Calculated properties

r2SCAN meta-GGA predicts that TlPdF3 in Pm-3m (remark: without LO-TO splitting) has an ω<sub>max</sub>(Γ) of 430 cm⁻¹.